* orthorhombic Al2Sc3N5 (Immm, no. 71): DFT-r2SCAN shear modulus (Hill average) 164.0 GPa, Young's modulus (Hill average) 397.7 GPa, Poisson's ratio (Hill average) 0.213, longitudinal speed of sound in a polycrystal 10.31 km/s, transverse speed of sound in a polycrystal 6.232 km/s, elastic Debye temperature 946.4 K
* orthorhombic NbHf2C3 (Immm, no. 71): PET-OMat-S (machine-learned potential) shear modulus (Hill average) 177.6 GPa, Young's modulus (Hill average) 429.8 GPa, highest zone-centre vibration of the computed cell 635.7 cm⁻¹, energy of mixing from HfC and NbC in the Fm-3m structure -23.04 meV/atom, Poisson's ratio (Hill average) 0.210, longitudinal speed of sound in a polycrystal 6.600 km/s
* rhombohedral ZnCd3Te3Se (R3m, no. 160): Stillinger-Weber (force field) shear modulus (Hill average) 22.14 GPa, Young's modulus (Hill average) 57.55 GPa, highest zone-centre vibration of the computed cell 278.6 cm⁻¹, energy of mixing from Cd3ZnSe4 and Cd3ZnTe4 in the P-43m structure 10.15 meV/atom, Poisson's ratio (Hill average) 0.299, longitudinal speed of sound in a polycrystal 3.649 km/s
* cubic CaSr (Pm-3m, no. 221): DFT-PBEsol shear modulus (Hill average) 6.27 GPa, Young's modulus (Hill average) 16.45 GPa, elastic constant C11 16.27 GPa, elastic constant C12 13.73 GPa, elastic constant C44 15.34 GPa
* monoclinic InAlSc4N6 (C2/m, no. 12): DFT-PBE shear modulus (Hill average) 127.6 GPa, Young's modulus (Hill average) 314.5 GPa, highest zone-centre vibration of the computed cell 661.6 cm⁻¹, energy of mixing from Sc2InN3 and Sc2AlN3 in the P-3m1 structure 26.73 meV/atom, Poisson's ratio (Hill average) 0.232, longitudinal speed of sound in a polycrystal 8.569 km/s
* triclinic In4Te3S3 (P1, no. 1): SevenNet-0+D3(BJ) (machine-learned potential) shear modulus (Hill average) 7.08 GPa, Young's modulus (Hill average) 19.44 GPa, highest zone-centre vibration of the computed cell 297.3 cm⁻¹, energy of mixing from In2S3 and In2Te3 in the Imm2 structure 18.89 meV/atom, Poisson's ratio (Hill average) 0.373, longitudinal speed of sound in a polycrystal 2.576 km/s
* monoclinic SnGe2Si5 (Pm, no. 6): MACE-MPA-0 (machine-learned potential) shear modulus (Hill average) 37.34 GPa, Young's modulus (Hill average) 96.12 GPa, energy of mixing from Sn3Si5 and Ge3Si5 in the Pm structure 11.08 meV/atom
* tetragonal MoW2Nb2 (I4/mmm, no. 139): SevenNet-0 (machine-learned potential) shear modulus (Hill average) 33.32 GPa, Young's modulus (Hill average) 95.60 GPa, elastic constant C11 298.4 GPa, elastic constant C12 229.9 GPa, elastic constant C13 213.8 GPa, elastic constant C33 290.5 GPa
* cubic Pb4SeS3 (Pm-3m, no. 221): PET-OMAD-S (machine-learned potential) shear modulus (Hill average) 24.62 GPa, Young's modulus (Hill average) 63.99 GPa, energy of mixing from PbS and PbSe in the Fm-3m structure 8.498 meV/atom, Poisson's ratio (Hill average) 0.300, longitudinal speed of sound in a polycrystal 3.304 km/s, transverse speed of sound in a polycrystal 1.767 km/s
* PtNiGeSi (P4mm): PET-OMat-S (machine-learned potential) shear modulus (Hill average) 48.38 GPa, Young's modulus (Hill average) 130.9 GPa
* orthorhombic Nb2TiHf2C2N3 (Imm2, no. 44): PET-OMat-S (machine-learned potential) shear modulus (Hill average) 144.9 GPa, Young's modulus (Hill average) 365.6 GPa, highest zone-centre vibration of the computed cell 653.1 cm⁻¹, energy of mixing from Ti3Nb2C2N3 and Hf3Nb2C2N3 in the Imm2 structure 2.764 meV/atom, Poisson's ratio (Hill average) 0.262, longitudinal speed of sound in a polycrystal 6.822 km/s
* Hf2ZrTa3N6 (P3m1): PET-MAD-S 1.6 (machine-learned potential) shear modulus (Hill average) 183.4 GPa, Young's modulus (Hill average) 441.1 GPa, elastic constant C11 499.5 GPa, elastic constant C12 144.5 GPa, elastic constant C13 100.3 GPa, elastic constant C33 533.9 GPa
* Ti2Pt2GeSi (R3m): PET-MAD-S 1.6 (machine-learned potential) shear modulus (Hill average) 68.69 GPa, Young's modulus (Hill average) 181.4 GPa, elastic constant C11 269.6 GPa, elastic constant C12 122.9 GPa, elastic constant C13 112.2 GPa, elastic constant C33 281.1 GPa
* Cd3Hg2ZnTe6 (P3m1): PET-OMat-S (machine-learned potential) shear modulus (Hill average) 13.64 GPa, Young's modulus (Hill average) 36.10 GPa, elastic constant C11 52.91 GPa, elastic constant C12 27.49 GPa, elastic constant C13 21.10 GPa, elastic constant C33 61.77 GPa
* rhombohedral Pb4SSeTe2 (R3m, no. 160): DFT (LDA) shear modulus (Hill average) 30.76 GPa, Young's modulus (Hill average) 77.66 GPa, elastic constant C11 94.30 GPa, elastic constant C12 27.55 GPa
* In2GaAl3Sb6 (Cm): PET-MAD-S 1.6 (machine-learned potential) shear modulus (Hill average) 24.46 GPa, Young's modulus (Hill average) 62.57 GPa, Poisson's ratio (Hill average) 0.279, Vickers hardness (empirical estimate) 3.693 GPa